Simulation summary

| Formula | Space group | System | Method | Mean in-plane tensile surface stress [N/m] |
|---|---|---|---|---|
| InGeS3 | P-31m | (10-13) surface, ending in S over S, Ge (out of GeS), S (out of GeS), In, S and S | r²SCAN+rVV10 | 0.2 |